Simulation summary

hexagonal Ba1 Pt1 Zn1 [P6₃/mmc], (112̄0) facet, film thickness 4.4 Å
functional: HSE
computed electronic band gap: 0.0 eV

monoclinic Al2 Se5 [C2/m], neutral vacant Se site (Va_{Se}) (3-fold site), 42 atoms/cell
functional: r²SCAN+D3(BJ)
mean outward relaxation of the nearest neighbours around the defect: -0.155 Å
maximum displacement of a host atom from its unrelaxed position: 0.260 Å

half-Heusler TiFeTe, neutral Te-on-Ti antisite defect (Te_{Ti}), 48 atoms/cell
functional: HSE
mean outward relaxation of the nearest neighbours around the defect: 0.043 Å
maximum displacement of a host atom from its unrelaxed position: 0.111 Å

monoclinic Mo3 Ta1 W1 [Cm], (010) facet, film thickness 4.5 Å
functional: r²SCAN
computed electronic band gap: 0.0 eV

rhombohedral Cu2 Ga4 Ni1 Sr1 [R3̄m], Pd-for-Ni substitution (Pd_{Ni}), on 1 of 4 sublattice sites
functional: r²SCAN
cell length a: 4.133 Å
c-axis length: 28.18 Å
average bond length at the dopant site (8 nearest neighbors): 2.649 Å
relative change in volume per atom: 1.322 %

tetragonal Cs1 Cu1 F3 [P4/mbm], (101) facet, film thickness 8.4 Å
functional: GGA-PBEsol
net spin moment: 0.0 Bohr magnetons per atom

rhombohedral Sc2 Te3 [R3̄]
functional: WC
isotropic shear modulus μ (Hill approximation): 26.66 GPa
aggregate Young's modulus Y (VRH): 65.16 GPa
c11: 70.40 GPa
c12: 20.21 GPa
c13: 24.83 GPa
c33: 71.29 GPa

rhombohedral Ag1 Al4 Co2 [R3m], Mn-for-Co substitution (Mn_{Co}) (3-fold site), on 1 of 8 sublattice sites
functional: PBEsol+DMFT
highest long-lived on-site d-electron moment in the paramagnetic (PM) phase: 3.260 μ_B
max. instantaneous d moment: 3.454 μ_B

orthorhombic Ba3 O9 Pb1 Ti2 [Amm2], neutral vacant Ba site (Va_{Ba}) (site 2 of 2), 30 atoms/cell
functional: r²SCAN
mean outward relaxation of the nearest neighbours around the defect: 0.033 Å
maximum displacement of a host atom from its unrelaxed position: 0.121 Å

monoclinic Au4 In5 Sn3 [Cm], Ga-for-In substitution (Ga_{In}) (site 3 of 5), on 1 of 15 sublattice sites
functional: r²SCAN+SOC
near-Fermi-level density of states (DOS, window half-width ≈ 0.4 eV): 0.323 states/eV per atom

monoclinic ordered Sc₂Ni₃Sn₁.₅Ge₀.₅ [Pm]
functional: GGA-PBEsol
near-Fermi-level density of states (DOS, window half-width ≈ 0.4 eV): 0.655 states/eV per atom
mixing enthalpy with respect to R3m Sc₂Ni₃Sn₂ and R3m Sc₂Ni₃Ge₂: 6.865 meV per atom

trigonal Ga1 In1 Te1 [P3m1], (112̄0) facet, film thickness 4.2 Å
functional: LDA
computed electronic band gap: 0.4 eV

rhombohedral Al4 Au1 Ca4 Ge4 Pd3 [R3m]
functional: PET-MAD-S 1.6 (machine-learned potential)
isotropic shear modulus μ (Hill approximation): 33.37 GPa
aggregate Young's modulus Y (VRH): 86.07 GPa
c11: 140.6 GPa
c12: 68.38 GPa
c13: 34.60 GPa
c33: 87.52 GPa

orthorhombic Nb1 Te5 [Cmcm], Hf-for-Nb substitution (Hf_{Nb}), on 1 of 6 sublattice sites
functional: r²SCAN+D3(BJ)
cell length a: 3.838 Å
unit-cell edge length b: 14.53 Å
c-axis length: 13.86 Å
average bond length at the dopant site (8 nearest neighbors): 2.941 Å
relative change in volume per atom: 1.302 %

monoclinic N5 Nb3 Ta1 [Cm]
functional: GGA-PBEsol
atomic volume: 11 Å3/atom

La2NBi [P4/nmm], (100) surface, 9.5 Å film
functional: BLYP
electron affinity: 1.7 eV

NbRuCu [I4mm]
functional: HSE
near-Fermi-level density of states (DOS, window half-width ≈ 0.2 eV): 0.319 states/eV per atom
mean Fermi velocity ⟨v_F⟩: 2.748 10⁵ m/s

rhombohedral B1 Ga1 V2 [R3m]
functional: r²SCAN
near-Fermi-level density of states (DOS, window half-width ≈ 0.4 eV): 0.468 states/eV per atom

triclinic F1 H4 Mn1 O5 P1 [P1̄], neutral vacant H site (Va_{H}) (site 2 of 4), 24 atoms/cell
functional: PBE0-1/3
remark: doubtful
computed maximum bandgap in the neighbourhood of the Fermi energy: 4.220 eV

Cs2TlSb [Imm2], (100) surface, 6.9 Å film
functional: HLE16
remark: doubtful: the gap is so narrow that the bands may be crossed or inverted
computed E_g (direct): 0.073 eV

tetragonal As1 La1 Ru2 Si1 [I4mm], neutral vacant Ru site (Va_{Ru}), 25 atoms/cell
functional: r²SCAN
mean outward relaxation of the nearest neighbours around the defect: -0.113 Å
maximum displacement of a host atom from its unrelaxed position: 0.170 Å

orthorhombic Fe1 Ru2 Sn3 [Imma]
functional: MS-B86bl
computed electronic band gap: 0.0 eV

triclinic ordered ZrMo₀.₅W₁.₅O₈ [P1]
functional: r²SCAN
E_f: -2.7 eV per atom

hexagonal Al1 C2 Hf1 Nb2 [P6₃/mmc], neutral O interstitial (Oᵢ), 48-atom simulation cell, with respect to the elemental phases
functional: SevenNet-0 (machine-learned potential)
defect formation energy: -1.4 eV

α-OsP4 [P21/c], (010) surface, 9.3 Å film
functional: HSE
VBM depth below vacuum: 5.9 eV

trigonal Pt3 S2 Se3 Te1 [P3m1], neutral Pt-on-Se antisite defect (Pt_{Se}) (site 2 of 3), 36-atom simulation cell, with respect to the elemental phases
functional: SevenNet-0 (machine-learned potential)
remark: doubtful: it includes the strain energy of another functional's geometry
defect formation energy: 1.1 eV

hexagonal Fe3 V1 Zr2 [P6₃/mmc]
functional: GGA-PBEsol
near-Fermi-level density of states (DOS, window half-width ≈ 0.4 eV): 1.158 states/eV per atom
spin polarization ratio near the Fermi energy: -14.28 %
isotropic shear modulus μ (Hill approximation): 52.88 GPa
aggregate Young's modulus Y (VRH): 143.5 GPa
c11: 289.5 GPa
c12: 138.1 GPa

monoclinic Nb1 O6 Ta1 V1 [Cm]
functional: rSCAN
largest atomic spin magnetic moment: 2.626 μ_B

Pd1 Te8 Ti1 Zr2, nanosheet
functional: OFR2
VBM depth below vacuum: 4.7 eV

cubic Al1 Cl6 Fr2 Na1 [Fm3̄m], (110) facet, film thickness 7.3 Å
functional: sX-LDA
computed electronic band gap: 4.7 eV

orthorhombic ordered Sr₀.₅Ca₀.₅ZrN₂ [Imma]
functional: GGA-PBEsol
atomic volume: 14 Å3/atom

cubic Ag1 Sc1 Zn2 [Fm3̄m], (110) facet, film thickness 13.5 Å
functional: r²SCAN
near-Fermi-level density of states (DOS, window half-width ≈ 0.2 eV): 0.366 states/eV per atom